Calculated properties

Q: What does HSE06 give for orthorhombic MgScCrS4 [Imma]?
A: The calculated energy band gap is 2.52 eV.

Task: estimate the r2SCAN+rVV10 result for triclinic C14H17N3O4 [P-1].
Answer: density-of-states mass of conduction electrons 6.5 m0, CB effective density of states at room temperature 4.1e+20 cm⁻³, spacing of the two lowest CBs 0.10 eV, hole effective mass m_p* 30 m0, DOS effective mass m*_DOS (holes) 13 m0 and VB effective density of states at room temperature 1.2e+21 cm⁻³

Task: estimate the r2SCAN+rVV10 result for monoclinic ZrVTe4 [P2/m].
Answer: log-log slope of magnetic moment versus volume 0.32 and bulk modulus under hydrostatic loading 30.8 GPa

Q: What does r2SCAN+rVV10 give for monoclinic RaRuCl6 [C2/c]?
A: The number of electrons in occupied 4d states per Ru atom is 6.3, the occupied Ru 4d band center relative to the valence band maximum is -3.35 eV, the number of electrons in occupied 3p states per Cl atom is 5.4 and the occupied Cl 3p band center relative to the valence band maximum is -2.67 eV.

Q: What does HSE06 give for triclinic C8H14F3PS [P-1]?
A: The calculated energy band gap is 5.24 eV.

Task: estimate the r²SCAN result for La2Pt4AgZn3 [P-4m2].
Answer: CIELAB lightness L* 76, a* value 7, b* (CIELAB color) 5 and C* value in CIELAB color space 9

Q: What does r²SCAN give for cubic perovskite LaCuO3?
A: The E(VB) − E(VB−1) in the spin channel of the valence-band maximum is 0.00 eV.

Q: What does r2SCAN+rVV10 give for RbFeSe2 [C2/c]?
A: The average QTAIM charge of Rb is 0.82 e, the average QTAIM charge of Fe is 0.95 e and the average QTAIM charge of Se is -0.89 e.

Q: What does HSE06 give for orthorhombic Rb2Te2O7 [Pbam]?
A: The calculated direct band gap is 3.19 eV, the calculated band gap with SOC is 2.62 eV and the calculated direct gap E_g,dir with spin-orbit coupling included is 3.20 eV.

Q: What does r²SCAN give for La2MnN3 [P1]?
A: The average QTAIM charge of La is 1.81 e, the average QTAIM charge of Mn is 1.27 e and the average QTAIM charge of N is -1.63 e.

Q: What does r²SCAN give for pyrochlore Eu2Ti2O7?
A: The μ_0M is 1.05 T.

Task: estimate the r2SCAN+rVV10 result for monoclinic Sn2SbSe6 [C2/m].
Answer: luminous transmittance T_lum for a 10 nm thin film 59 %, spectral width of the hyperbolic regime 0.40 eV and mean imaginary dielectric constant ε₂ due to interband transitions at wavelengths of 800 to 2500 nm 4.6

Q: What does r²SCAN give for CaMgPd2 [P4/mmm]?
A: The ε_2 at 3 eV excluding the intraband (Drude) term is 6.3 and the ε_2 at 5 eV excluding the intraband (Drude) term is 3.7.

Q: What does r²SCAN give for orthorhombic SrCu2Zn10 [Fmmm]?
A: The bulk resistivity times mean free path along the axis where the product is largest is 12.7 ×10⁻¹⁶ Ω m².

Task: estimate the HSE06 result for triclinic GaPSe2S2 [P1].
Answer: calculated energy band gap 2.70 eV

Q: What does r2SCAN+rVV10 give for tetragonal Hg2Cd2ZnSe5 [I-4m2]?
A: The density-of-states mass of conduction electrons is 0.044 m0, the CB effective density of states at room temperature is 2.3e+17 cm⁻³, the spacing of the two lowest CBs is 2.10 eV, the hole effective mass m_p* is 0.65 m0, the DOS effective mass m*_DOS (holes) is 1.4 m0 and the VB effective density of states at room temperature is 3.9e+19 cm⁻³.